When ordered Ge0.1Si0.9 in I-4m2, no. 119 (-1.6% uniaxial strain along [100]) is calculated with PBEsol (remark: doubtful: the gap is so narrow that the bands may be inverted), the hole mass (harmonic mean over directions) is 0.208 m_e.
When ScYN2 in P4/mmm, no. 123 (on the lattice of GdYN2) is calculated with WC, the calculated band gap is 0.15 eV.